Relaxed structures from a DFT study of these cases:
- the reaction Hf(tfac)* + F* + Htfac(g) → Hf(tfac)2* + HF(g) (tfac = trifluoroacetylacetonate) at a top Hf atom (originally bonded to 6 F) on HfF4(100)
- the reaction Hf(tfac)2* + 2 F* → Hf vacancy + HfF2(tfac)2(g) (tfac = trifluoroacetylacetonate) at a top Hf atom (originally bonded to 6 F) on HfF4(100)
- the reaction Hf* + 4 F* → Hf vacancy + HfF4(g) at a top Hf atom (originally bonded to 6 F) on HfF4(100)
- the reaction Hf* + 4 F* + 2 Htfac(g) → Hf vacancy + HfF2(tfac)2(g) + 2 HF(g) (tfac = trifluoroacetylacetonate) at a top Hf atom (originally bonded to 6 F) on HfF4(100)
- the etch reaction HfF4(s) + 2 Htfac(g) → HfF2(tfac)2(g) + 2 HF(g) (tfac = trifluoroacetylacetonate) of bulk HfF4 (C2/c)
- a top Hf atom (originally bonded to 6 F) carrying 1 tfac (the surface has 1 F fewer; tfac = trifluoroacetylacetonate) on HfF4(100)
- a top Hf atom (originally bonded to 6 F) carrying 2 tfac (the surface has 2 F fewer; tfac = trifluoroacetylacetonate) on HfF4(100)

They can include metastable forms and reference structures, such as a clean host or a free molecule. Learned potentials proposed many of the starting structures, and made any amorphous part.

A slab (C10F132H8Hf32O4), relaxed in r2SCAN+rVV10 with the first 54 atoms held:
186
Lattice="12.5099 0 0 -3.1301 12.1119 0 0 0 32.5" pbc="T T F"
F 6.862 3.337 6
F -0.847 4.198 6.009
F -0.958 9.393 6
F 3.844 10.254 6.009
F 12.185 1.041 6.611
F 3.534 3.062 6.595
F 4.365 7.097 6.611
F 8.224 9.118 6.595
F 9.27 5.714 6.898
F 1.45 11.769 6.898
F 7.005 0.626 7.086
F -0.815 6.682 7.086
F 9.272 3.13 7.294
F 1.452 9.186 7.294
Hf 7.364 2.529 7.61
Hf 10.753 4.718 7.566
Hf -0.456 8.585 7.61
Hf 2.933 10.774 7.566
F 1.586 2.205 8.095
F 6.276 8.261 8.095
F 4.196 5.037 8.199
F 8.885 11.093 8.199
F 5.468 2.561 8.308
F 10.158 8.617 8.308
F 11.482 2.902 8.389
F 3.661 8.958 8.389
Hf -0.117 1.059 8.47
Hf 3.429 3.119 8.461
Hf 4.573 7.115 8.47
Hf 8.118 9.175 8.461
F 7.421 4.031 8.985
F -0.319 5.206 9.028
F -0.399 10.087 8.985
F 4.371 11.262 9.028
F 1.973 4.347 9.243
F 6.662 10.404 9.243
F 10.512 0.708 9.254
F 3.602 1.217 9.28
F 8.157 1.512 9.276
F 6.129 6.044 9.302
F 2.691 6.764 9.254
F 8.292 7.274 9.28
F 0.337 7.568 9.277
F -1.691 12.1 9.302
F 9.638 5.04 9.384
F 1.818 11.096 9.384
F 0.243 1.979 10.409
F 4.248 3.604 10.396
Hf 7.881 5.522 10.368
Hf 1.084 5.927 10.354
F 4.932 8.034 10.41
F 8.938 9.661 10.396
Hf 0.06 11.578 10.368
Hf 5.774 11.983 10.354
F 7.154 0.31 11.404
F 6.287 4.602 11.418
F 2.763 5.395 11.433
F -0.662 6.371 11.408
F -1.535 10.644 11.407
F 7.461 11.454 11.429
F 4.668 0.393 11.498
F 2.281 0.908 11.524
F 9.435 1.516 11.518
F 8.664 3.916 11.467
F 0.594 4.205 11.453
F 9.358 6.44 11.501
F 6.978 6.98 11.515
F 1.628 7.58 11.499
F 0.855 9.973 11.453
F 5.299 10.26 11.467
F -0.004 0.388 12.347
Hf 0.911 2.281 12.335
F 2.781 3.073 12.33
Hf 4.383 4.425 12.315
F 4.677 6.444 12.333
Hf 5.606 8.321 12.334
Hf 9.077 10.48 12.31
F 7.473 9.138 12.364
F 5.172 2.574 12.733
F 11.424 2.566 12.735
F 3.617 8.642 12.729
F 9.857 8.622 12.737
Hf 5.963 0.713 13.101
F 7.552 2.068 13.1
Hf 9.425 2.877 13.13
F 10.358 4.743 13.077
Hf 10.656 6.76 13.111
F -0.263 8.129 13.092
Hf 1.612 8.918 13.115
F 2.517 10.811 13.093
F 0.92 3.621 13.948
F 5.683 4.771 13.933
F -0.193 5.802 13.936
F -2.121 10.819 13.905
F 4.49 11.825 13.907
F 4.024 0.55 13.965
F 9.737 0.978 14.011
F 1.614 1.231 14.014
F 8.091 4.193 14.025
F 3.184 4.821 13.999
F 8.733 6.556 13.988
F 1.945 7.016 13.972
F 6.275 7.253 14.016
F 5.622 9.648 13.971
F 0.262 10.269 13.958
F 7.869 10.93 14.011
F 6.091 1.417 15.036
F -1.708 7.499 15.036
Hf -0.649 11.754 15.045
F 10.163 3.193 15.068
Hf 1.466 5.293 15.099
Hf 7.131 5.698 15.118
F 2.284 9.224 15.059
Hf 6.108 11.331 15.058
F -0.229 4.506 16.123
F -1.046 9.992 16.14
F 4.48 10.465 16.134
F -2.426 12.088 16.092
F 8.317 0.764 16.151
F 6.759 3.865 16.154
F 8.867 5.213 16.249
F 0.557 6.876 16.172
F 7.59 7.309 16.245
F 1.096 11.282 16.156
F 2.104 3.67 16.251
F 5.44 5.976 16.299
F 2.916 6.052 16.302
F 6.932 9.864 16.265
F 10.612 0.119 16.375
F 2.854 1.195 16.362
Hf -0.929 8.086 16.941
Hf 6.889 1.999 16.974
Hf 10.449 4.144 16.965
F 9.597 8.565 16.977
Hf 2.618 10.162 16.978
F 4.874 2.399 17.082
F 11.576 2.354 17.154
F 3.49 8.32 17.227
F 6.199 0.076 17.315
F 8.815 2.886 17.302
F 10.879 6.165 17.327
F 0.909 9.021 17.345
Hf 12.038 0.472 17.758
Hf 2.955 2.622 17.895
F 5.829 7.909 17.852
Hf 7.707 8.724 17.873
Hf 4.232 6.515 17.999
F 3.886 4.429 18.058
F 8.885 10.608 18.063
F 1.32 1.174 18.283
F 6.86 2.147 18.849
F 10.6 4.096 18.846
O 2.274 6.338 18.81
F -1.065 8.252 18.822
F 2.685 10.231 18.862
O 5.83 5.548 19.001
F 8.403 7.317 18.953
O 1.591 3.617 19.059
F 6.907 9.696 19.312
F 11.116 0.742 19.372
F 3.736 1.777 19.389
H 8.223 4.645 19.478
O 4.264 7.517 19.837
C 1.621 6.478 19.89
H 1.796 8.617 19.881
C 6.513 5.752 20.059
C 1.161 4.057 20.179
C 7.601 4.789 20.36
C 1.41 7.816 20.5
H 7.158 3.816 20.588
C 1.085 5.364 20.581
C 5.155 7.635 20.745
H 0.347 7.96 20.696
F 1.097 1.79 20.894
C 6.241 6.82 20.934
F -0.711 2.959 21.141
F 4.363 9.826 21.149
C 0.625 3.005 21.174
H 8.219 5.12 21.19
H 0.608 5.56 21.531
H 1.918 7.838 21.468
C 4.876 8.759 21.746
H 6.901 7.001 21.767
F 0.991 3.31 22.43
F 5.973 9.12 22.415
F 3.973 8.321 22.658

A slab (C10F132H8Hf32O4), relaxed in r2SCAN+rVV10 with the first 54 atoms held:
186
Lattice="12.5099 0 0 -3.1301 12.1119 0 0 0 32.5" pbc="T T F"
F 6.862 3.337 6
F -0.847 4.198 6.009
F -0.958 9.393 6
F 3.844 10.254 6.009
F 12.185 1.041 6.611
F 3.534 3.062 6.595
F 4.365 7.097 6.611
F 8.224 9.118 6.595
F 9.27 5.714 6.898
F 1.45 11.769 6.898
F 7.005 0.626 7.086
F -0.815 6.682 7.086
F 9.272 3.13 7.294
F 1.452 9.186 7.294
Hf 7.364 2.529 7.61
Hf 10.753 4.718 7.566
Hf -0.456 8.585 7.61
Hf 2.933 10.774 7.566
F 1.586 2.205 8.095
F 6.276 8.261 8.095
F 4.196 5.037 8.199
F 8.885 11.093 8.199
F 5.468 2.561 8.308
F 10.158 8.617 8.308
F 11.482 2.902 8.389
F 3.661 8.958 8.389
Hf -0.117 1.059 8.47
Hf 3.429 3.119 8.461
Hf 4.573 7.115 8.47
Hf 8.118 9.175 8.461
F 7.421 4.031 8.985
F -0.319 5.206 9.028
F -0.399 10.087 8.985
F 4.371 11.262 9.028
F 1.973 4.347 9.243
F 6.662 10.404 9.243
F 10.512 0.708 9.254
F 3.602 1.217 9.28
F 8.157 1.512 9.276
F 6.129 6.044 9.302
F 2.691 6.764 9.254
F 8.292 7.274 9.28
F 0.337 7.568 9.277
F -1.691 12.1 9.302
F 9.638 5.04 9.384
F 1.818 11.096 9.384
F 0.243 1.979 10.409
F 4.248 3.604 10.396
Hf 7.881 5.522 10.368
Hf 1.084 5.927 10.354
F 4.932 8.034 10.41
F 8.938 9.661 10.396
Hf 0.06 11.578 10.368
Hf 5.774 11.983 10.354
F 7.162 0.308 11.418
F 0.6 4.204 11.448
F 6.289 4.599 11.425
F 2.767 5.395 11.424
F -0.65 6.371 11.438
F 0.848 9.956 11.434
F -1.533 10.653 11.404
F 7.463 11.456 11.424
F 4.662 0.385 11.516
F 2.285 0.923 11.51
F 9.446 1.512 11.514
F 8.664 3.907 11.453
F 9.364 6.448 11.493
F 6.979 6.976 11.521
F 1.621 7.572 11.512
F 5.297 10.258 11.462
F -0.001 0.395 12.348
Hf 0.916 2.277 12.329
F 2.786 3.081 12.349
Hf 4.384 4.423 12.314
F 4.684 6.438 12.328
Hf 5.603 8.324 12.339
Hf 9.075 10.486 12.31
F 7.471 9.135 12.359
F 5.183 2.573 12.74
F 11.43 2.568 12.725
F 3.607 8.617 12.746
F 9.856 8.627 12.726
Hf 5.972 0.707 13.123
F 7.564 2.053 13.104
Hf 9.437 2.862 13.119
F 10.345 4.749 13.057
Hf 10.64 6.773 13.12
F -0.271 8.13 13.131
Hf 1.599 8.937 13.106
F 2.538 10.804 13.051
F 0.894 3.642 13.929
F 0.26 10.315 13.92
F -2.122 10.827 13.894
F 4.055 0.562 14.012
F 9.734 0.971 14.031
F 1.65 1.25 14.002
F 8.074 4.189 13.968
F 5.666 4.768 13.954
F 3.164 4.87 13.984
F -0.261 5.802 14.005
F 8.716 6.557 13.956
F 1.907 7.026 14
F 6.271 7.24 14.02
F 5.612 9.654 13.96
F 7.871 10.925 13.996
F 4.475 11.827 13.978
F 10.153 3.206 15.043
F 2.259 9.274 15.037
F 6.115 1.437 15.065
Hf 1.422 5.292 15.072
Hf 7.176 5.667 15.074
F -1.779 7.544 15.061
Hf 6.146 11.31 15.105
Hf -0.667 11.761 15.073
F 0.674 0.031 16.03
F 2.21 3.67 16.132
F 6.744 3.846 16.14
F -1.054 9.961 16.094
F 8.346 0.74 16.223
F -0.16 4.44 16.194
F 8.873 5.161 16.195
F 0.548 6.89 16.192
F 7.628 7.317 16.193
F 6.942 9.741 16.191
F 4.484 10.446 16.169
F 1.085 11.291 16.171
F 5.51 5.983 16.313
F 2.848 1.164 16.434
F 2.866 5.996 16.353
F 7.529 12.106 16.406
Hf 6.901 1.989 16.986
Hf 10.467 4.071 16.987
Hf -0.945 8.083 16.983
F 3.353 8.252 17.035
Hf 2.604 10.171 16.966
F 4.867 2.359 17.121
F 11.397 2.25 17.158
F 10.855 6.139 17.232
F 9.592 8.697 17.205
F 8.775 2.904 17.336
F 6.186 0.074 17.368
F 0.884 9.065 17.388
F 5.644 8.125 17.666
Hf 2.948 2.727 17.829
Hf 4.226 6.573 17.826
Hf 12.149 0.316 17.864
Hf 7.629 8.578 17.871
F 4.109 4.509 17.998
F 1.137 1.79 18.115
F 8.113 10.54 18.294
F -2.01 11.389 18.505
F 8.278 6.939 18.627
F 2.962 10.077 18.816
F 6.817 2.225 18.864
F 10.643 4.13 18.871
O 1.803 4.186 18.871
F -0.945 8.019 18.867
O 2.742 6.772 19.171
O 5.458 6.358 19.429
F 11.323 0.868 19.484
F 3.532 2.039 19.498
O 6.957 8.767 19.846
C 1.252 4.344 20.001
H -0.277 2.904 20.183
C 1.994 6.692 20.211
H 6.289 3.937 20.337
C 5.955 6.009 20.549
F 1.254 8.911 20.542
C 1.243 5.623 20.62
H 1.306 2.333 20.675
C 0.637 3.194 20.708
H 4.676 4.341 20.866
C 5.727 4.61 20.995
C 7.095 8.178 20.96
C 2.011 7.96 21.078
F 3.269 8.412 21.184
C 6.693 6.908 21.337
H 0.689 5.732 21.539
F 9.041 9.391 21.476
H 0.386 3.44 21.736
H 6.039 4.443 22.022
C 7.85 9.048 21.98
F 7.158 10.166 22.223
H 6.99 6.574 22.319
F 1.559 7.721 22.319
F 8.058 8.427 23.15

A slab (C10F132H8Hf32O4), relaxed in r2SCAN+rVV10 with the first 54 atoms held:
186
Lattice="12.5099 0 0 -3.1301 12.1119 0 0 0 32.5" pbc="T T F"
F 6.862 3.337 6
F -0.847 4.198 6.009
F -0.958 9.393 6
F 3.844 10.254 6.009
F 12.185 1.041 6.611
F 3.534 3.062 6.595
F 4.365 7.097 6.611
F 8.224 9.118 6.595
F 9.27 5.714 6.898
F 1.45 11.769 6.898
F 7.005 0.626 7.086
F -0.815 6.682 7.086
F 9.272 3.13 7.294
F 1.452 9.186 7.294
Hf 7.364 2.529 7.61
Hf 10.753 4.718 7.566
Hf -0.456 8.585 7.61
Hf 2.933 10.774 7.566
F 1.586 2.205 8.095
F 6.276 8.261 8.095
F 4.196 5.037 8.199
F 8.885 11.093 8.199
F 5.468 2.561 8.308
F 10.158 8.617 8.308
F 11.482 2.902 8.389
F 3.661 8.958 8.389
Hf -0.117 1.059 8.47
Hf 3.429 3.119 8.461
Hf 4.573 7.115 8.47
Hf 8.118 9.175 8.461
F 7.421 4.031 8.985
F -0.319 5.206 9.028
F -0.399 10.087 8.985
F 4.371 11.262 9.028
F 1.973 4.347 9.243
F 6.662 10.404 9.243
F 10.512 0.708 9.254
F 3.602 1.217 9.28
F 8.157 1.512 9.276
F 6.129 6.044 9.302
F 2.691 6.764 9.254
F 8.292 7.274 9.28
F 0.337 7.568 9.277
F -1.691 12.1 9.302
F 9.638 5.04 9.384
F 1.818 11.096 9.384
F 0.243 1.979 10.409
F 4.248 3.604 10.396
Hf 7.881 5.522 10.368
Hf 1.084 5.927 10.354
F 4.932 8.034 10.41
F 8.938 9.661 10.396
Hf 0.06 11.578 10.368
Hf 5.774 11.983 10.354
F 7.155 0.303 11.407
F 0.6 4.203 11.45
F 6.286 4.605 11.421
F 2.769 5.399 11.43
F -0.66 6.365 11.417
F 0.85 9.97 11.448
F -1.533 10.646 11.408
F 7.467 11.456 11.42
F 4.665 0.396 11.499
F 2.283 0.911 11.522
F 9.437 1.514 11.52
F 8.66 3.919 11.471
F 9.354 6.442 11.505
F 6.978 6.979 11.52
F 1.627 7.577 11.496
F 5.306 10.257 11.461
F 0.001 0.389 12.349
Hf 0.911 2.28 12.334
F 2.782 3.076 12.337
Hf 4.384 4.426 12.316
F 4.683 6.444 12.347
Hf 5.608 8.318 12.336
Hf 9.077 10.481 12.305
F 7.475 9.137 12.37
F 5.17 2.577 12.731
F 11.422 2.568 12.727
F 3.613 8.639 12.712
F 9.855 8.623 12.74
Hf 5.962 0.719 13.104
F 7.554 2.069 13.081
Hf 9.425 2.88 13.133
F 10.348 4.746 13.076
Hf 10.649 6.762 13.122
F -0.262 8.123 13.095
Hf 1.614 8.918 13.107
F 2.514 10.814 13.077
F 0.911 3.622 13.937
F 5.601 9.658 13.946
F -2.123 10.812 13.909
F 4.473 11.83 13.924
F 4.03 0.544 13.976
F 9.734 0.986 14.019
F 1.625 1.227 14.015
F 3.184 4.837 13.996
F 5.682 4.77 13.95
F -0.208 5.797 13.952
F 8.725 6.548 14.005
F 1.939 7.017 13.974
F 6.277 7.258 14.043
F 0.258 10.261 13.958
F 7.867 10.958 13.983
F 8.085 4.176 14.052
F 6.096 1.466 15.026
F -1.714 7.504 15.045
F 2.308 9.236 15.035
Hf 6.11 11.326 15.046
Hf -0.648 11.74 15.044
F 10.19 3.202 15.064
Hf 1.462 5.291 15.091
Hf 7.125 5.69 15.145
F 8.331 0.773 16.138
F -0.194 4.489 16.144
F 6.996 9.795 16.121
F 1.091 11.266 16.149
F -2.432 12.097 16.081
F 2.149 3.638 16.177
F 6.759 3.877 16.202
F 0.551 6.882 16.166
F -1.06 9.987 16.162
F 4.526 10.453 16.151
F 8.883 5.191 16.252
F 2.87 6.04 16.341
F 5.429 5.972 16.343
F 7.609 7.27 16.31
F 10.59 0.044 16.417
F 2.858 1.17 16.377
Hf 6.917 1.997 16.984
Hf 10.473 4.125 16.974
Hf -0.915 8.077 16.962
F 9.604 8.511 17.031
Hf 2.64 10.163 16.964
F 11.588 2.299 17.094
F 4.894 2.382 17.138
F 6.191 0.086 17.243
F 3.49 8.306 17.161
F 8.849 2.875 17.315
F 10.885 6.141 17.335
F 0.933 9.039 17.346
Hf 12.048 0.443 17.753
Hf 7.676 8.776 17.834
Hf 2.954 2.634 17.851
F 5.844 7.867 17.882
F 3.869 4.445 18.036
Hf 4.173 6.544 18.03
F 8.967 10.584 18.078
F 1.321 1.135 18.323
F 10.771 4.006 18.838
F -0.977 8.173 18.845
F 2.868 10.28 18.824
F 6.911 2.074 18.858
O 1.504 3.668 18.858
O 2.225 6.37 18.916
F 6.694 10.022 18.924
O 5.624 5.639 19.223
F 8.348 7.64 19.202
F 11.135 0.724 19.382
F 3.611 1.897 19.465
F 8.109 4.751 19.484
O 4.157 7.768 19.737
C 1.035 3.89 20.029
C 1.524 6.309 19.973
F 1.472 8.697 20.132
C 6.292 6.049 20.236
H -0.41 2.42 20.469
C 0.943 5.186 20.535
C 7.445 5.11 20.59
C 4.967 8.025 20.68
H 1.255 1.909 20.759
C 0.562 2.746 20.849
C 1.325 7.586 20.824
C 6.044 7.17 20.987
F 6.957 3.997 21.157
H 3.803 9.731 21.186
H 5.558 9.973 21.164
F 8.312 5.661 21.444
F 0.12 7.604 21.408
C 4.757 9.282 21.445
H 0.415 5.318 21.467
H 6.709 7.419 21.799
F 2.239 7.581 21.828
H 0.444 3.027 21.892
H 4.832 9.104 22.518

A slab (C10F132H8Hf32O4), relaxed in r2SCAN+rVV10 with the first 54 atoms held:
186
Lattice="12.5099 0 0 -3.1301 12.1119 0 0 0 32.5" pbc="T T F"
F 6.862 3.337 6
F -0.847 4.198 6.009
F -0.958 9.393 6
F 3.844 10.254 6.009
F 12.185 1.041 6.611
F 3.534 3.062 6.595
F 4.365 7.097 6.611
F 8.224 9.118 6.595
F 9.27 5.714 6.898
F 1.45 11.769 6.898
F 7.005 0.626 7.086
F -0.815 6.682 7.086
F 9.272 3.13 7.294
F 1.452 9.186 7.294
Hf 7.364 2.529 7.61
Hf 10.753 4.718 7.566
Hf -0.456 8.585 7.61
Hf 2.933 10.774 7.566
F 1.586 2.205 8.095
F 6.276 8.261 8.095
F 4.196 5.037 8.199
F 8.885 11.093 8.199
F 5.468 2.561 8.308
F 10.158 8.617 8.308
F 11.482 2.902 8.389
F 3.661 8.958 8.389
Hf -0.117 1.059 8.47
Hf 3.429 3.119 8.461
Hf 4.573 7.115 8.47
Hf 8.118 9.175 8.461
F 7.421 4.031 8.985
F -0.319 5.206 9.028
F -0.399 10.087 8.985
F 4.371 11.262 9.028
F 1.973 4.347 9.243
F 6.662 10.404 9.243
F 10.512 0.708 9.254
F 3.602 1.217 9.28
F 8.157 1.512 9.276
F 6.129 6.044 9.302
F 2.691 6.764 9.254
F 8.292 7.274 9.28
F 0.337 7.568 9.277
F -1.691 12.1 9.302
F 9.638 5.04 9.384
F 1.818 11.096 9.384
F 0.243 1.979 10.409
F 4.248 3.604 10.396
Hf 7.881 5.522 10.368
Hf 1.084 5.927 10.354
F 4.932 8.034 10.41
F 8.938 9.661 10.396
Hf 0.06 11.578 10.368
Hf 5.774 11.983 10.354
F 7.157 0.297 11.413
F 6.285 4.605 11.42
F 2.772 5.402 11.429
F -0.661 6.358 11.421
F -1.533 10.648 11.409
F 7.471 11.457 11.411
F 4.668 0.398 11.498
F 2.286 0.915 11.52
F 9.438 1.515 11.52
F 8.658 3.918 11.472
F 0.603 4.203 11.451
F 9.353 6.44 11.509
F 6.979 6.981 11.52
F 1.623 7.578 11.496
F 0.846 9.972 11.456
F 5.309 10.256 11.454
F 0.006 0.389 12.346
Hf 0.912 2.28 12.336
F 2.781 3.08 12.337
Hf 4.384 4.427 12.316
Hf 5.607 8.32 12.336
Hf 9.077 10.482 12.304
F 4.686 6.446 12.352
F 7.475 9.138 12.376
F 5.165 2.578 12.733
F 11.422 2.567 12.729
F 3.609 8.637 12.699
F 9.856 8.621 12.736
Hf 5.958 0.718 13.105
F 7.55 2.068 13.073
Hf 9.422 2.878 13.131
F 10.342 4.745 13.078
Hf 10.651 6.761 13.124
F -0.261 8.116 13.089
Hf 1.615 8.916 13.112
F 2.508 10.812 13.078
F 0.914 3.624 13.94
F 5.688 4.774 13.947
F 5.583 9.67 13.93
F -2.124 10.81 13.913
F 4.454 11.834 13.948
F 4.029 0.531 13.98
F 9.72 0.99 14.023
F 1.63 1.225 14.016
F 3.189 4.841 13.997
F -0.219 5.791 13.973
F 8.722 6.549 14.014
F 1.934 7.011 13.974
F 6.283 7.269 14.048
F 0.257 10.24 13.984
F 7.861 10.988 13.958
F 8.086 4.167 14.065
F 6.087 1.493 15.021
F -1.716 7.522 15.041
F 2.338 9.226 15.034
F 10.205 3.197 15.063
Hf 1.468 5.289 15.099
Hf 7.122 5.694 15.145
Hf 6.111 11.323 15.05
Hf -0.654 11.736 15.054
F 7.058 9.756 16.014
F 0.685 0.004 16.081
F 8.331 0.777 16.136
F 1.094 11.256 16.149
F 2.177 3.634 16.169
F 6.74 3.895 16.211
F -0.172 4.464 16.167
F 8.89 5.186 16.245
F 0.548 6.876 16.166
F -1.083 9.998 16.186
F 4.556 10.436 16.174
F 5.41 6.001 16.324
F 10.587 0.019 16.433
F 2.859 1.158 16.389
F 2.872 6.04 16.354
F 7.597 7.245 16.356
Hf 6.905 2 16.969
Hf 10.475 4.119 16.961
Hf -0.916 8.077 16.962
Hf 2.649 10.157 16.968
F 4.884 2.386 17.144
F 9.595 8.477 17.05
F 6.196 0.087 17.223
F 11.559 2.294 17.15
F 3.494 8.3 17.22
F 8.826 2.884 17.296
F 10.894 6.129 17.317
F 0.932 9.033 17.326
Hf 12.041 0.42 17.776
Hf 7.654 8.821 17.81
Hf 2.937 2.628 17.86
F 5.838 7.897 17.922
Hf 4.2 6.524 18.044
F 3.851 4.442 18.073
F 9.028 10.569 18.097
F 1.318 1.124 18.328
F 6.628 10.221 18.636
O 1.473 3.663 18.84
F -0.962 8.143 18.845
F 2.826 10.3 18.824
F 6.9 2.092 18.85
F 10.629 4.046 18.851
O 2.23 6.385 18.911
O 5.763 5.568 19.073
F 8.285 7.831 19.303
F 11.157 0.711 19.417
F 3.604 1.92 19.483
H 8.289 4.952 19.53
O 4.234 7.603 19.849
C 1.032 3.89 20.024
C 1.538 6.312 19.97
C 6.449 5.793 20.13
F 1.509 8.694 20.145
H 7.253 3.856 20.419
C 7.601 4.89 20.376
H -0.409 2.412 20.466
C 0.964 5.184 20.535
H 1.255 1.915 20.767
C 0.558 2.75 20.848
C 1.336 7.584 20.829
C 5.094 7.695 20.78
C 6.149 6.84 21.01
H 8.138 5.15 21.284
F 0.116 7.607 21.386
F 3.987 9.722 21.351
H 0.459 5.315 21.479
C 4.935 8.888 21.738
F 6.096 9.563 21.81
H 0.435 3.036 21.89
H 6.798 7.022 21.853
F 2.224 7.555 21.851
F 4.651 8.455 22.982

A molecule (C10F8H8HfO4), relaxed in r2SCAN+rVV10:
31
C10F8H8HfO4
Hf -0.869 1.053 -1.552
F -2.435 0.639 -2.554
F -0.31 2.689 -2.352
O -1.008 -0.856 -0.498
C -0.189 -1.815 -0.46
C -0.479 -2.814 0.668
F 0.373 -3.848 0.682
F -1.72 -3.301 0.557
F -0.385 -2.189 1.853
C 0.894 -2.03 -1.3
C 1.188 -1.165 -2.362
C 2.295 -1.467 -3.312
O 0.538 -0.088 -2.582
H 1.499 -2.911 -1.159
H 2.77 -2.422 -3.108
H 3.037 -0.667 -3.249
H 1.905 -1.453 -4.331
O 0.704 1.221 -0.045
C 0.609 1.305 1.211
C 1.935 1.044 1.937
F 2.346 -0.209 1.679
F 2.881 1.884 1.504
F 1.838 1.178 3.266
C -0.53 1.59 1.951
C -1.76 1.861 1.338
C -2.946 2.261 2.146
O -1.94 1.788 0.076
H -0.455 1.648 3.025
H -2.717 2.356 3.204
H -3.732 1.516 2.006
H -3.337 3.205 1.762

A molecule (C10F8H8HfO4), relaxed in r2SCAN+rVV10:
31
C10F8H8HfO4
Hf -0.276 1.802 0.178
F -1.557 2.718 1.248
F 0.641 3.249 -0.655
O -1.427 1.441 -1.535
C -2.157 0.472 -1.923
C -2.721 0.681 -3.331
F -3.523 -0.321 -3.717
F -1.719 0.769 -4.216
F -3.424 1.817 -3.387
C -2.462 -0.675 -1.225
C -1.983 -0.897 0.088
C -2.399 -2.119 0.839
O -1.219 -0.088 0.683
H -3.106 -1.408 -1.682
H -3.057 -1.813 1.657
H -1.523 -2.579 1.297
H -2.921 -2.838 0.214
O 0.978 1.476 1.824
C 1.97 0.707 2.041
C 2.483 0.793 3.482
F 1.52 0.417 4.334
F 3.549 0.008 3.696
F 2.831 2.05 3.777
C 2.582 -0.141 1.145
C 2.16 -0.23 -0.202
C 2.904 -1.097 -1.163
O 1.175 0.417 -0.655
H 3.425 -0.727 1.473
H 3.613 -1.756 -0.669
H 3.446 -0.452 -1.86
H 2.196 -1.676 -1.756
